Computed values

With DFT (LDA), we obtain for a sheet of NbMo2S2Se4 (Cm) (1 layer) a work function Φ of 5.76 eV. Calculations on a two-dimensional (2D) nanosheet of ordered BiSbS$_{0.5}$Te$_{2.5}$ (#10) (2 monolayers) with sX-LDA yield a calculated smallest direct gap of 0.696 eV. Calculations on the (11-20) surface of Mn2AuC (R-3m) (7.2 Å film) with DFT-HSE06 yield a calculated band gap of 0.00 eV. With DFT-PBEsol, we obtain for the Mg$_{Fe}$ defect (next to 8 Fe) in D03 Fe$_{3}$Ga (1/24 substitution) a D(E) averaged from about 0.4 eV below to about 0.4 eV above E$_{F}$ of 1.052 states/eV per atom, a spin polarisation near the Fermi level of -32.20 %, a cell spin magnetic moment of 43.89 μB and a largest on-site spin moment of 2.440 μB.